Simulation summary

orthorhombic SnGe₅ (Cmc2₁), (110) slab, hydrogen-terminated film, 12.3 Å thick by revTPSS => electron affinity χ 3.6 eV
triclinic ZnIn₂SSe₃ (P1) by DFT-HSE06 => lattice parameter along the a axis 5.712 Å, lattice parameter b 5.715 Å, unit-cell parameter c 7.022 Å
hexagonal Ru₂CoNi (P6̄m2), (112̄0) slab, 6.5 Å slab by PET-OMat-S (machine-learned potential) => surface formation energy 2.6 J/m2
cubic MgZrRuRh (F4̄3m) by DFT-PBEsol => atomic volume 16 Å3/atom
rhombohedral Ga₂Al₅As₂Sb₅ (R3m), neutral As antisite on the Ga site (next to 4 Sb), 42-atom simulation cell by DFT-r2SCAN => net spin magnetic moment per cell 0.000 μ_B, maximum site-projected spin moment 0.000 μ_B
monoclinic NbCrS₅ (P2₁/m) by r²SCAN+rVV10 => magnetic moment 0.4 μB per atom
tetragonal LaSc₃Zn₄ (P4/mmm), neutral Sc vacancy defect (site 3 of 3), 32-atom simulation cell by DFT-HSE06 => electronic density of states near the Fermi level (within about 0.4 eV) 0.684 states/eV per atom
monoclinic Ni₂V₂O₇ (C2/m) by HSE12 => magnetic moment 0.4 μB per atom
L10 AuCu, Mo substitutional on Au, 1 in every 16 substituted by DFT-PBEsol => electronic density of states near the Fermi level (within about 0.4 eV) 0.385 states/eV per atom
Rb2Cu2TiS4 (P42/mcm), Cd substituting for Cu, 1 in 8 by MACE-MPA-0 (machine-learned potential) => substitution energy 0.4 eV
SiP, As substitutional on Si in a sheet, 1 in every 32 substituted by vdW-DF3-opt1 => work function 4.7 eV
orthorhombic Ba₂ZnSi₃ (Fmmm), Mg substitutional on Zn, 1 in every 4 substituted by DFT-PBEsol => electronic density of states near the Fermi level (within about 0.4 eV) 0.449 states/eV per atom